First-principles data

Within r²SCAN+rVV10, the etch step (*N)2Si(OH)2 + H2O(g) → (*N)Si(OH)3 + *NH (H2O breaking the Si-N back bond; once the site has reacted with 1 H2O) on a-Si3N4 surface at coverages of 4.3 nm⁻² for NH2 and 4.3 nm⁻² for NH (Si center, neighbors before reaction O (1.63 Å), O (1.66 Å), N (1.75 Å) and N (1.79 Å), scission of the 1.75 Å bond, 1.16 nm² cell) (remark: one patch of a glass that a learned potential made; one site of one small amorphous model; the surface is metastable, as it has a lower form) is found to have a Hirshfeld charge of the reacting N atom (at the transition state) of -0.31 e, a Hirshfeld charge of the reacting O atom (at the transition state) of -0.22 e and a Hirshfeld charge of the reacting H atom (at the transition state) of 0.09 e. Within r2SCAN, the N_O defect in a-In-Ga-O (In/Ga = 3/1) (where the host O had bonds of 1.97 Å to Ga and 2.12, 2.19 and 2.32 Å to In, Fermi level at the bottom of the conduction band, with respect to 1/2 N2 and 1/2 O2) (remark: a learned potential made the glass; not checked against measurements, and a related check on crystals missed; one site in one model) is found to have a formation energy (charge +1) of 5.17 eV and a formation energy (charge -1) of 4.91 eV. InHfCu2 (space group Fm-3m, no. 225) (r²SCAN geometry) was studied in HSE06 + Boltzmann transport with a constant relaxation time (remark: the same calculation in r2SCAN missed its lab check on Hall coefficients for a constant mean free path), where its ordinary weak-field Hall coefficient at 295 K (negative if electron-like) equals -2.25 ×10⁻¹⁰ m³/C. Within PBEsol, the band of the rock of PH2 bonded to Si (one mode per cell) at the reacting site after the step PH3(g) → PH2* + H* (at the two atoms of one dimer (bare Si and bare Si)) on Si(001)-2×1 surface without adsorbates (2.4 nm² per periodic cell) (remark: the product may have lower forms) is found to have a harmonic wavenumber of 663 cm-1. Within HSE06 on r²SCAN geometries, an In atom (bonded to 6 O at 2.06 to 2.49 Å) in amorphous InGaZnO4 (cooled at 270 K/ps) (defect-free, quenched sample 5) (remark: such values missed their lab check, which had only other elements; a learned potential made the glass) is found to have a quadrupole coupling C_Q of ¹¹⁵In of -237 MHz. Within r²SCAN+rVV10, ClF3(ads) on bare monoclinic-phase HfO2(-111) (intact molecule, surface coverage 0.76 nm^-2) (remark: not checked against measurements; at best metastable, as a reacted form is lower in r2SCAN+rVV10) is found to have an adsorption energy (negative if bound) of -1.88 eV. the reaction Ni(CH2CHCH2)(Cp)* → Ni(CH2CHCH2)* + (Cp)* on Al/Ni-terminated NiAl(110) was studied in optB88-vdW//rev-vdW-DF2 (remark: the same calculation in rev-vdW-DF2 missed its lab check; the saddle is mainly another motion than the bond's breaking), where its activation barrier from the adsorbed reactant equals 1.29 eV and its energy of the transition state relative to the gas-phase reactant equals 0.60 eV. Within rev-vdW-DF2//r²SCAN+rVV10, the reaction Ti(NMe2)4 → Ti(NMe2)3* + NMe2* (Ti(NMe2)4 = tetrakis(dimethylamido)titanium) on clean cobalt (0001) surface (in-plane cell area 0.84 nm²) (remark: not checked against measurements) is found to have a reaction energy (from the separated reactants to the adsorbed products) of -1.76 eV. Hf0.5Zr0.5O2 (polar orthorhombic Pca2₁) doped with La on 6.25% of the cation sublattice and charge-balanced by vacancies on 1.56% of O sites (fully relaxed Hf15Zr15La2O63 supercell, one special quasi-random structure) was studied in HSE06 (remark: not checked against measurements), where its mean optical permittivity equals 4.51. the gas-phase dissociative electron attachment e⁻ + InH3(NH3) → InH2(NH3) + H⁻ was studied in PBE0-D3(BJ)//ωB97X-D3(BJ) (remark: not checked against measurements), where its thermochemical threshold energy at 0 K equals 2.46 eV. Within rev-vdW-DF2, the reaction Ru(C2H5)Cp(CO)2* → Ru(C2H4)Cp(CO)2* + H* on Ru(0001) precovered with 10.1 O per nm² (slab cell with a surface area of 1.59 nm²) (remark: this method missed its lab check on clean surfaces' barriers; any barrier to entering the layer is left out) is found to have an energy of the transition state relative to the gas-phase reactant of -0.40 eV. Within DD-PBE0 on r²SCAN geometries, gallium interstitial in amorphous AlN (defect charge +1, EF at mid-gap, mean over cells (lowest-energy site in each)) (remark: not checked against measurements; a learned potential made the glass) is found to have a solution energy (against a free Ga atom) of -1.72 eV. Within r2SCAN, oxygen vacancy in amorphous mixed In–Zn oxide, metal ratio In:Zn = 1:2 (realization no. 1 of the 156-atom cell) (remark: a learned potential made the glass; not checked against measurements; the RPA puts such levels lower in energy) is found to have a transition level below conduction band (+2/0, between each charge's most stable site) of -0.76 eV. Tetrakis(dimethylamido)hafnium adsorbed on a full inhibitor layer of (diethylamino)trimethylsilane (bound by SiMe3(NEt2) → SiC7H18N* + ½ H2; 2.0 per nm²), less one molecule per cell, on clean tungsten (110) surface (1.48 nm² surface unit cell, gas-phase pressure of 10 Pa) was studied in transition-state theory on optB88-vdW//r²SCAN+rVV10 (remark: not checked against measurements; with estimated vibrations), where its log10 of the equilibrium fractional coverage by the intact molecule, ignoring reactions (250 °C) equals -3.7. Within r²SCAN+rVV10, the reaction Si-CH3 + HCl → Si-Cl + CH4 of one molecule with one Si-CH3 bond in low-k organosilicate glass (SiCOH) with a 2:3 CH3:Si ratio (Si27C18O45H54 supercell) (one representative site, d(Si–C) = 1.84 Å, attacked Si bound to 3 O + 1 C, leaving C to 3 H + 1 Si, ∠Si–C–X = 111°, 111°, 111°) (remark: this method missed its lab check on reaction energies; the glass is a bond-switching model) is found to have a reaction energy (from the free gas and the empty glass, with the by-product removed to the gas, negative if favourable) of -1.07 eV. Within r2SCAN, an O atom (bonded to 2 In and 2 Zn; 3.31 Å from the defect) at interstitial H (charge -1; as H on metal; nearest metals Ga at 1.7 Å, Zn at 2.0 Å, Zn at 2.4 Å, Zn at 2.8 Å and Zn at 3.2 Å) in amorphous 2:1:3 indium-gallium-zinc oxide (remark: not checked against measurements; a learned potential made the glass; usually not the lowest form at this charge; without the cell's charged background, about 0.2 eV higher per unit of positive charge; with the core hole its sign may differ) is found to have an initial-state O 1s binding-energy shift (relative to its element's mean in the defect-free film) of 0.31 eV and an initial-state O 1s binding-energy shift (relative to the same atom without the defect) of -0.05 eV. A Cl atom (in Cl2H2NZr; bonded to Zr; one of 2 alike) of the adsorbed product of the step O-ZrCl3* + NH3 → O-ZrCl2(NH2)* + HCl (earlier: ZrCl4 binds at O-H and loses Cl as HCl) on α-cristobalite SiO2(101) surface with 4.9 single silanol groups per nm² (surface coverage 0.61 nm⁻²) was studied in r²SCAN+rVV10 (remark: the product may have lower forms), where its bond length Cl-Zr equals 2.35 Å and its height above the adsorbate-free surface's top heavy atom equals 2.9 Å. Within r2SCAN, the P21/c phase of Hf0.5Zr0.5O2 (in-plane lattice fixed to the polar phase's (001) plane at -2% biaxial strain, most stable orientation of this phase, one Hf16Zr16O64 special quasirandom structure) (remark: not checked against measurements) is found to have a shortest edge of the pseudocubic cell of 4.950 Å, a middle edge of the pseudocubic cell of 5.161 Å and a longest edge of the pseudocubic cell of 5.383 Å. the Σ19 (532)[-111] STGB in fcc Ir was studied in r2SCAN (remark: not checked against measurements), where its work of separation equals 4.61 J/m². Within rev-vdW-DF2 on r²SCAN+rVV10 geometries, Ag adatom on a free-standing 1H-MoS2 monolayer with two neighbouring V_S2 column vacancies, top and bottom S missing in each (remark: the same calculation in r2SCAN+rVV10 missed its lab check; a lower state that displaces an atom of the sheet isn't counted) is found to have a binding energy (at its deepest site, against the free atom, positive if bound) of 2.49 eV and an energy relative to an adatom on the pristine sheet (at its deepest site) of -1.78 eV. electron-impact ion-pair formation from gas-phase MoOCl3 giving MoCl3⁺ and O⁻ was studied in B2GP-PLYP-D3(BJ)//ωB97X-D3(BJ) (remark: not checked against measurements), where its thermochemical threshold energy at 0 K equals 13.83 eV. The removal of one surface atom as GaF3(g) on F-substituted hydroxylated β-Ga2O3(010) (2.9 OH/nm² replaced, out of 5.8 terminal and 5.8 bridging OH/nm²) (1.37 nm² slab cell) was studied in rev-vdW-DF2//r²SCAN+rVV10 (remark: not checked against measurements; an upper bound), where its removal energy (at the easiest site found, with any ligands taken from the surface) equals 5.74 eV. Within RPBE on r²SCAN+rVV10 geometries, Zn adatom on a free-standing 1H-MoS2 monolayer with two neighbouring V_S2 column vacancies, top and bottom S missing in each (remark: the same calculation in r2SCAN+rVV10 missed its lab check) is found to have a binding energy (at its deepest site, against the free atom, positive if bound) of 0.30 eV, an energy relative to the free atom (at the transition state for passing through) of 1.74 eV, an energy relative to an adatom on the pristine sheet (at its deepest site) of -0.45 eV and an energy relative to an adatom on the pristine sheet (at the transition state for passing through) of 1.59 eV. the gas-phase dissociative electron attachment e⁻ + SnCl(OH)3 → SnCl(OH)2 + OH⁻ was studied in CCSD(T)//ωB97X-D3(BJ) (remark: not checked against measurements), where its thermochemical threshold energy at 0 K equals 2.04 eV.